{"formula": "Co2N", "sg": "Pnnm", "xc": "r2SCAN with spin–orbit coupling", "magnetic anisotropy constant K [MJ/m³]": 0.71, "magnetic anisotropy energy (MAE) [meV per magnetic atom]": 0.061}
{"formula": "Ba2ZnMoO6", "sg": "Fm-3m", "case": "Eu on Ba's site, in the growth that favours it most", "xc": "r2SCAN with HSE06 band edges", "remark": "further charges may be stable", "formation energy with the Fermi level at midgap [eV]": 0.39}
{"formula": "tetragonal AuI", "sg": "P4₂/ncm", "xc": "HSE06 with spin–orbit coupling", "Seebeck coefficient Sa of the undoped material at 900 K [μV K⁻¹]": 285, "thermoelectric power of the undoped crystal parallel to the c axis at 900 K [μV K⁻¹]": -578}
{"formula": "CdP₂ (100) [Pna2₁]/KBiS₂ (101̄4) [R3̄m] heterostructure", "xc": "r2SCAN+rVV10 with HSE06 band edges", "remark": "this method missed its lab check", "conduction-band offset (CdP₂ minus KBiS₂) [eV]": 1.61}
{"formula": "hexagonal AuBiC₂Sc₄", "sg": "P6̄m2", "case": "Au-197 Mossbauer data", "xc": "r2SCAN meta-GGA", "nuclear quadrupole splitting of Au [mm/s]": 0.22, "Vzz(Au) [×10²¹ V/m²]": 2.09, "EFG asymmetry parameter η at the Au site": 0.00}
{"formula": "orthorhombic In₄PbSr₃", "sg": "Cmcm", "xc": "r2SCAN with spin–orbit coupling", "remark": "The undoped crystal's own electrons and holes change the coefficient by 10 μV/K or more up to 10²⁰ per cm³ at 300 K, up to 10²¹ at 600 K and up to 10²¹ at 900 K, and the second set's often at heavier doping and lower temperature too. Those values hang on the overlap, and on giving electrons and holes the same relaxation time. r2SCAN can close a real gap. HSE06 gives these bands no gap", "thermoelectric power of the undoped crystal parallel to the c axis at 600 K [μV K⁻¹]": -31, "thermoelectric power of the undoped crystal parallel to the c axis at 900 K [μV K⁻¹]": -20}
{"formula": "rhombohedral BaF₆Os", "sg": "R3̄", "xc": "r2SCAN meta-GGA", "Vzz(Os) [×10²¹ V/m²]": -52.4, "EFG asymmetry parameter η at the Os site": 0.00}
{"formula": "NiTaZrP glass (atomic ratio Ni:Ta:Zr:P = 51:24:14:11)", "xc": "r2SCAN meta-GGA", "remark": "a learned potential made the glass; the density missed its lab check", "Young's modulus of elasticity [GPa]": 120.031, "mean coordination by solid-angle shells": 11.840, "mean bond length by solid-angle shells [Å]": 2.735}
{"formula": "rhombohedral AlLaO₃", "sg": "R3̄c", "case": "magnesium–hydrogen complex (Mg_Al–Hᵢ)", "xc": "PBE0", "remark": "a level of Mg_Al–H_i may be missing", "transition level ε(2+/+) measured from the VBM [eV]": 0.45, "transition level ε(+/0) measured from the VBM [eV]": 0.57, "transition level ε(0/2-) measured from the VBM [eV]": 4.85}
{"formula": "triclinic CaHfO₇Ti₂", "sg": "P1̄", "case": "hafnium vacancy, site 2i at 0.25 1.0 0.48", "xc": "r2SCAN with HSE06 band edges", "N_unpaired (q = +4)": 2}
{"formula": "monoclinic O₃TbV", "sg": "P2₁/c", "xc": "r2SCAN+U", "remark": "4f levels left out", "calculated band-gap energy [eV]": 1.35}
{"formula": "monoclinic CaMg₂Sr₂", "sg": "P2₁/m", "xc": "r2SCAN meta-GGA", "total magnetic moment per atom [Bohr magnetons per atom]": 0.00}
{"formula": "monoclinic HgTe₃Zn₂", "sg": "Cc", "case": "zinc interstitial", "xc": "r2SCAN+rVV10 with HSE06 band edges", "remark": "further charges may be stable", "zero-phonon transition energy for electron capture by the q = +1 defect [eV]": 0.79, "E_rel (e⁻ capture at q = +1) [eV]": 0.16, "mean phonon energy ħω for electron capture at q = +1 [meV]": 17, "luminescence peak if a centre of charge +1 captures an electron radiatively [eV]": 0.63, "PL FWHM (300 K, electron capture, initial charge +1) [eV]": 0.22}
{"formula": "monoclinic As₂BaO₈Sc", "sg": "C2/m", "xc": "r2SCAN meta-GGA", "Curie temperature (Tc) [K]": 91, "spin-wave stiffness coefficient [meV Å²]": 356, "exchange constant A [pJ/m]": 0.76}
{"formula": "CuAu-ordered GaInP₂", "case": "cerium at the indium position", "xc": "r2SCAN with HSE06 band edges", "remark": "further charges may be stable", "zero-phonon transition energy for electron capture by the q = +1 defect [eV]": 1.48, "E_rel (e⁻ capture at q = +1) [eV]": 0.15, "mean phonon energy ħω for electron capture at q = +1 [meV]": 29, "luminescence peak if a centre of charge +1 captures an electron radiatively [eV]": 1.33, "PL FWHM (300 K, electron capture, initial charge +1) [eV]": 0.22}
{"formula": "hexagonal AlAuC₂Ti₄", "sg": "P6̄m2", "case": "Au-197 Mossbauer data", "xc": "r2SCAN meta-GGA", "nuclear quadrupole splitting of Au [mm/s]": -3.04, "Vzz(Au) [×10²¹ V/m²]": -28.6, "EFG asymmetry parameter η at the Au site": 0.00}
{"formula": "MoN (101̄0) [P6₃mc]/Cu₃NbS₄ (100) [P4̄3m] stack", "xc": "r2SCAN+rVV10", "remark": "this method failed a lab check: work of separation", "interface separation energy [J/m²]": 0.52}
{"formula": "orthorhombic AuGaInZr", "sg": "Pmmm", "xc": "r2SCAN meta-GGA", "EFG asymmetry parameter η at the Zr site": 0.12, "Vzz(Au) [×10²¹ V/m²]": 17.0, "EFG asymmetry parameter η at the Au site": 0.03}
{"formula": "triclinic Cl₈H₂KMn", "sg": "P1̄", "xc": "r2SCAN+U+rVV10", "dNN(H–Cl) [Å]": 1.29, "dNN(Mn–Cl) [Å]": 2.26, "dNN(K–Cl) [Å]": 3.12}
{"formula": "orthorhombic BaCuSeTe₂Y", "sg": "Cmcm", "case": "zirconium at the yttrium position", "xc": "HSE06 hybrid DFT", "remark": "further charges may be stable", "transition level ε(+/0) measured from the VBM [eV]": 0.94, "transition level ε(+/0) measured down from the CBM [eV]": 0.33}
{"formula": "tetragonal AuCd₂LaPt", "sg": "I4mm", "xc": "r2SCAN meta-GGA", "Vzz(Pt) [×10²¹ V/m²]": -27.1, "EFG asymmetry parameter η at the Pt site": 0.00}
{"formula": "monoclinic CoPt₃", "sg": "C2/m", "xc": "r2SCAN meta-GGA", "EFG asymmetry parameter η at the Co site": 0.23}
{"formula": "tetragonal AlAu₂Mg₂", "sg": "P4/mbm", "xc": "r2SCAN meta-GGA", "Vzz(Au) [×10²¹ V/m²]": 7.57, "EFG asymmetry parameter η at the Au site": 0.03}
{"formula": "K3Ir2O6", "sg": "R-3", "xc": "r2SCAN shifted to the HSE06 gap", "n∞": 3.24, "index of refraction at 589 nm": 1.80}